formula, symmetry, system, functional, remark, result
Cd2HgZnTe4 (cadmium mercury zinc telluride), Pmm2, -, N12, -, mh* (harmonic average over directions) 0.089 mₑ; GH 16.39 GPa; polycrystalline Young's modulus (Hill) 43.26 GPa; polycrystalline Poisson's ratio ν (Hill average) 0.320; polycrystalline longitudinal sound velocity 3.138 km/s
Pb2AlTaO6 (lead aluminum tantalum oxide), Pmm2, -, DFT (PBEsol), -, mh* (harmonic average over directions) 0.460 mₑ; GH 108.7 GPa; polycrystalline Young's modulus (Hill) 273.4 GPa; polycrystalline Poisson's ratio ν (Hill average) 0.258; polycrystalline longitudinal sound velocity 5.828 km/s
In5Ga2Sb7 (indium gallium antimonide), I-4m2, -, AK13, doubtful: the gap is so narrow that the bands may be inverted, mh* (harmonic average over directions) 0.054 mₑ
InGaAl3P5, R3m, -, DFT (r2SCAN), -, mh* (harmonic average over directions) 0.360 mₑ
YScCu2Te4 (yttrium scandium copper telluride), P2/m, -, r2SCAN+D3(BJ)-ATM, -, mh* (harmonic average over directions) 0.314 mₑ
Ra2AsI, R-3m, -, HLE17, doubtful, mh* (harmonic average over directions) 1.950 mₑ
Rb2CdF2Cl2, I4/mmm, -, DFT (r2SCAN), -, mh* (harmonic average over directions) 4.051 mₑ
ordered Cs0.5Rb0.5I, P4/mmm, -, SCAN+rVV10, doubtful, mh* (harmonic average over directions) 0.906 mₑ
KGeH3, R3m, -, DFT (PBEsol), -, mh* (harmonic average over directions) 0.424 mₑ; elastic stiffness c11 15.33 GPa; elastic stiffness c12 10.26 GPa; elastic stiffness c13 9.64 GPa; elastic stiffness c33 35.84 GPa
Al2PAs, R3m, -, DFT (LDA), -, mh* (harmonic average over directions) 0.278 mₑ
Ga2BP3, P3m1, -, TASK, -, mh* (harmonic average over directions) 0.244 mₑ
K6Cu2IBr3, C2, -, r2SCAN+D4, doubtful, mh* (harmonic average over directions) 2.156 mₑ
ordered Ga0.8Al0.2Sb, R3m, -, DFT (r2SCAN), -, mh* (harmonic average over directions) 0.080 mₑ
Sr2Ge (strontium germanide), Fm-3m, -, DFT (r2SCAN), -, mh* (harmonic average over directions) 0.622 mₑ; GH 19.25 GPa; polycrystalline Young's modulus (Hill) 47.59 GPa; elastic stiffness c11 68.78 GPa; elastic stiffness c12 10.65 GPa
TiGe3N4O2, P1, -, DFT (r2SCAN), doubtful, mh* (harmonic average over directions) 4.582 mₑ
LaAgCdSb2 (lanthanum silver cadmium antimonide), P3m1, -, optB88-vdW, doubtful: the gap is so narrow that the bands may be inverted, mh* (harmonic average over directions) 0.109 mₑ
NaNCO, R3m, 10 GPa, r2SCAN+rVV10, -, mh* (harmonic average over directions) 1.731 mₑ
SnHfO3 (tin hafnium oxide), R3m, -, DFT (PBEsol), -, mh* (harmonic average over directions) 0.907 mₑ; GH 54.09 GPa; polycrystalline Young's modulus (Hill) 142.3 GPa; maximum zone-centre vibrational frequency of the computational cell 792.0 1/cm; polycrystalline Poisson's ratio ν (Hill average) 0.316; polycrystalline longitudinal sound velocity 4.990 km/s
K4ZnBiSb (potassium zinc bismuth antimonide), R3m, -, DFT (PBEsol), doubtful, mh* (harmonic average over directions) 1.470 mₑ
RaSrBiAsO6, R3, -, DFT (PBEsol), -, mh* (harmonic average over directions) 0.961 mₑ; elastic stiffness c11 180.6 GPa; elastic stiffness c12 114.2 GPa; elastic stiffness c13 94.58 GPa; elastic stiffness c33 212.7 GPa
Fr2CsCuF6 (francium cesium copper fluoride), Fm-3m, -, DFT (r2SCAN), -, mh* (harmonic average over directions) 1.775 mₑ; maximum local spin moment 1.222 μB
ordered CdS0.6Te0.4, I-4m2, -, rev-vdW-DF2, -, mh* (harmonic average over directions) 0.134 mₑ; GH 13.37 GPa; polycrystalline Young's modulus (Hill) 36.59 GPa; elastic stiffness c11 71.40 GPa; elastic stiffness c12 29.46 GPa
AgTlTe (silver thallium telluride), P4/nmm, -, DFT (r2SCAN), -, mh* (harmonic average over directions) 0.446 mₑ; relative total energy (Pnma phase taken as zero) 9.87 meV per atom
Sr2LaNbO6 (strontium lanthanum niobium oxide), R-3, -, WC, doubtful, mh* (harmonic average over directions) 2.977 mₑ